Calculated properties

compound & case & functional & remark & result \\
\hline
GaSb (F-43m) with Zn replacing 1.56% of the Ga atoms (2.7×10²⁰ cm⁻³) & periodically arranged neutral impurities, cell dimensions from r2SCAN+rVV10 for the undoped crystal, no spin-orbit interaction & LAK on r2SCAN geometries & not checked against measurements & Fermi level depth below the valence band maximum (undoped host, rigid-band approximation, same hole concentration) 0.164 eV; DOS(E$_F$) of the pristine host under equivalent rigid-band hole doping 2.6e+21 per eV per cm³ \\
amorphous InGaZnO$_4$ quenched at 3 K/ps & O vacancy holding one H (charge 0; with one electron trapped on metals) & LAK on r2SCAN geometries & not checked against measurements; a learned potential made the glass; such forms are almost never the stable ones; most sites may ionize in a larger cell; some sites aren't minima in HSE06; some sites have a separate and much higher structure than the next lower charge's & rms width of the whole ESR spectrum from In, Ga and H hyperfine splittings (mean of 13 sites) 213.0 mT; smallest overall electron spin resonance rms line width due to In, Ga and H hyperfine structure among 13 sites 64.5 mT; square root of the second central moment of the full In, Ga and H EPR hyperfine pattern, maximum over 13 sites 797.1 mT; 1σ dispersion across 13 sites of the root-mean-square width of the complete electron paramagnetic resonance spectrum from In, Ga and H hyperfine couplings 196.4 mT \\
Cl_O defect in a-Ga-Zn-O (Ga/Zn = 1/1) & O site, first coordination shell in the undefected structure: 2 Ga (1.84, 1.86 Å) + 1 Zn (1.94 Å) & HSE06 (relaxed in HSE06) & a learned potential made the glass; not checked against measurements; one site in one model; one of its charges may have a lower form; includes a lasting rearrangement of the glass & transition level (-1/+1) below E$_c$ -0.24 eV \\
non-crystalline In-Zn oxide of metal composition In:Zn = 1:1 & Zn atom (bonded to 5 O at 1.90 to 2.43 Å), pristine, quenched model 5 & DFT-r2SCAN & such values missed their lab check; a learned potential made the glass & ⁶⁷Zn quadrupolar coupling constant C_Q 22.5 MHz; asymmetry parameter η of the electric field gradient tensor 0.86 \\
reaction CoCp(CO)2(g) + 6 O2(g) → Co(s) + 7 CO2(g) + 5/2 H2(g) & - & ωB97M(2) with measured sublimation enthalpies & the same calculation in ωB97M-V missed its lab check & ΔH$_{rxn}$(298 K) -24.29 eV \\
amorphous Hf$_{0.5}$Zr$_{0.5}$O$_2$/amorphous SiO$_2$ heterostructure & O atom (bonded to 3 Zr at 2.00 to 2.22 Å; 2.2 Å from the defect's centre; 5.2 Å into the amorphous Hf0.5Zr0.5O2 from the interface) at an O vacancy (charge -2; 5.6 Å into the amorphous Hf0.5Zr0.5O2 from the interface) in a stack & PBEsol ΔSCF on HSE06 geometries & atoms' shifts narrowly missed their lab check; one small model of the interface; includes a wider rearrangement of the stack & change in the same atom's O 1s binding energy on introducing the defect -0.45 eV; O 1s initial-state shift referenced to the same atom without the defect -0.25 eV; screening part of the defect-induced O 1s core-level shift (same atom, with vs. without the defect) -0.20 eV \\
the reaction MoO2(acac)2* + O* → MoO2(CH3C(O)CC(CH3)O)(acac)* + OH* on Mo(110) precovered with 4.6 O per nm² & 1.75 nm² cell, acac: acetylacetonate & rev-vdW-DF2 & this method missed its lab check on clean surfaces' barriers & activation energy E$_a$ (reference: reactants adsorbed separately) 1.27 eV \\
reaction WOCl4* + Si* → WOCl3* + SiCl* on Si-terminated tetragonal WSi2(112) precovered with 12.1 O per nm² & cell cross-section 1.24 nm^2 & optB88-vdW//rev-vdW-DF2 & the same calculation in rev-vdW-DF2 missed its lab check on clean surfaces' barriers; the surface itself rearranges; it may split as it lands; the layer rearranges into a higher form than its reference, and a lower one may exist; the barrier may be far too high, as the path may not begin at the reactant's lowest pose; may include a further rebuilding of the surface; a lower path may have been missed & activation energy E$_a$ (reference: reactants adsorbed separately) 5.06 eV \\